Simulation summary

- Zr4WZn3 (space group P4/mmm): r²SCAN Vzz(W) 21.9 ×10²¹ V/m², quadrupole asymmetry parameter for tungsten 0.00
- LaPt2Si2Y (space group P-3m1, No. 164): r²SCAN Vzz(La) -9.48 ×10²¹ V/m², quadrupole asymmetry parameter for lanthanum 0.00, magnitude of e²qQ/h at the La site 47.2 MHz, La NQR frequency ν_NQR (highest line) 10.1 MHz, Vzz(Y) -2.73 ×10²¹ V/m², quadrupole asymmetry parameter for yttrium 0.00